DFT results

Calculations on ZnGa2GeP4 in I-4 with r²SCAN+rVV10 yield a density of 4.19 g/cm³ and a cohesive energy of 3.64 eV/atom.
Calculations on monoclinic GeO(SeO4) in C2/c, #15 with r²SCAN yield a density of 4.54 g/cm³, an energy above competing phases of 115 meV/atom and a cohesive energy of 3.95 eV/atom.